{"compound": "orthorhombic CaZrS3(010) surface", "space_group": "Pnma, #62", "system": "slab thickness = 5.5 Å", "method": "r²SCAN+D3(BJ)", "remark": "doubtful: it includes the strain energy of another functional's geometry", "surface formation energy [J m⁻²]": 1.1}
{"compound": "Zn2Al3", "space_group": "Immm", "system": "(001) surface, 7.1 Å film", "method": "optB88-vdW", "remark": "doubtful: it includes the strain energy of another functional's geometry", "surface formation energy [J m⁻²]": 0.9}
{"compound": "dhcp Co(0001) surface", "space_group": "P63/mmc, #194", "system": "slab thickness = 13.9 Å", "measured": "Co (Fm-3m): mean surface energy 2.282 J/m² (high temperature, near melting point)", "method": "MEAM (force field)", "surface formation energy [J m⁻²]": 2.1}
{"compound": "orthorhombic Hf2Al3(100) surface", "space_group": "Fdd2, #43", "system": "slab thickness = 9.5 Å", "method": "GGA-PBEsol", "surface formation energy [J m⁻²]": 2.0}
{"compound": "trigonal Ag2PdSn(11-20) surface", "space_group": "P3m1, #156", "system": "slab thickness = 7.7 Å", "method": "r²SCAN", "remark": "doubtful: it includes the strain energy of another functional's geometry", "surface formation energy [J m⁻²]": 0.7}
{"compound": "cubic MoSi(001) surface", "space_group": "P213, #198", "system": "slab thickness = 4.9 Å", "method": "r²SCAN", "remark": "doubtful: it includes the strain energy of another functional's geometry", "surface formation energy [J m⁻²]": 2.1}
{"compound": "rhombohedral InAlO3(11-20) surface", "space_group": "R3c, #161", "system": "slab thickness = 10.4 Å", "method": "GGA-PBE", "surface formation energy [J m⁻²]": 1.2}
{"compound": "B32 LiZn(111) surface", "system": "slab thickness = 7.1 Å", "method": "r²SCAN", "remark": "doubtful: it includes the strain energy of another functional's geometry", "surface formation energy [J m⁻²]": 0.7}
{"compound": "monoclinic AuLiTe4(010) surface", "space_group": "P2/c, #13", "system": "slab thickness = 4.4 Å", "method": "PET-OMat-S+D3(BJ) (machine-learned potential)", "surface formation energy [J m⁻²]": 0.4}
{"compound": "C49 TiSi2(001) surface", "system": "slab thickness = 3.6 Å", "method": "GGA-PBEsol", "surface formation energy [J m⁻²]": 2.0}
{"compound": "orthorhombic SnSiO4(010) surface", "space_group": "Cmmm, #65", "system": "slab thickness = 13.0 Å", "method": "GGA-PBE", "surface formation energy [J m⁻²]": 1.0}
{"compound": "α-AgGaO2(11-20) surface", "system": "slab thickness = 7.5 Å", "method": "r²SCAN", "surface formation energy [J m⁻²]": 1.1}
{"compound": "monoclinic Mn2AlAs(100) surface", "space_group": "P21, #4", "system": "slab thickness = 9.4 Å", "method": "CHGNet 0.3.0 (machine-learned potential)", "surface formation energy [J m⁻²]": 0.8}
{"compound": "TaNbC2", "space_group": "P-3m1", "system": "(10-10) surface, 8.1 Å film", "method": "r²SCAN+SOC", "remark": "doubtful: it includes the strain energy of another functional's geometry", "surface formation energy [J m⁻²]": 2.2}
{"compound": "cubic Mo(001) surface", "space_group": "Im-3m, #229", "system": "slab thickness = 7.8 Å", "measured": "Mo (Im-3m): mean surface energy 1.96 J/m² (at melting point)", "method": "SevenNet-l3i5 (machine-learned potential)", "surface formation energy [J m⁻²]": 3.5}
{"compound": "monoclinic Be3ZnSTeSe2(010) surface", "space_group": "Cm, #8", "system": "slab thickness = 7.6 Å", "method": "GGA-PBEsol", "remark": "doubtful: it includes the strain energy of another functional's geometry", "surface formation energy [J m⁻²]": 0.6}
{"compound": "orthorhombic MgCdSe2(100) surface", "space_group": "Pmn21, #31", "system": "slab thickness = 8.5 Å", "method": "GGA-PBE", "remark": "doubtful: it includes the strain energy of another functional's geometry", "surface formation energy [J m⁻²]": 0.3}
{"compound": "hexagonal NaNbSeS(11-20) surface", "space_group": "P-6m2, #187", "system": "slab thickness = 5.1 Å", "method": "GGA-PBE", "remark": "doubtful: it includes the strain energy of another functional's geometry", "surface formation energy [J m⁻²]": 0.9}
{"compound": "tetragonal InGa2Sb3(100) surface", "space_group": "I-4m2, #119", "system": "slab thickness = 8.9 Å", "method": "PET-MAD-S 1.6 (machine-learned potential)", "surface formation energy [J m⁻²]": 0.5}
{"compound": "MoPt2-type VPt2(001) surface", "system": "slab thickness = 8.4 Å", "method": "PET-OMAD-S (machine-learned potential)", "surface formation energy [J m⁻²]": 2.3}
{"compound": "rhombohedral Al4C2Si(11-20) surface", "space_group": "R-3m, #166", "system": "slab thickness = 8.9 Å", "method": "PBE+D4", "remark": "doubtful: it includes the strain energy of another functional's geometry", "surface formation energy [J m⁻²]": 1.4}
{"compound": "tetragonal ScYN2(110) surface", "space_group": "P4/mmm, #123", "system": "slab thickness = 4.7 Å", "method": "SevenNet-l3i5 (machine-learned potential)", "surface formation energy [J m⁻²]": 0.8}
{"compound": "monoclinic HfCoNiSi2(010) surface", "space_group": "C2/m, #12", "system": "slab thickness = 7.4 Å", "method": "r²SCAN", "surface formation energy [J m⁻²]": 2.6}
{"compound": "sellaite (MgF2)", "system": "(001) facet, slab thickness = 6.0 Å", "method": "PW91", "remark": "doubtful: it includes the strain energy of another functional's geometry", "surface formation energy [J m⁻²]": 0.9}